First-principles data

formula  symmetry  theory  shear modulus [GPa]  Young's modulus [GPa]
monoclinic Sr₃Ge₂As₄  No. 15  DFT-r2SCAN  30  72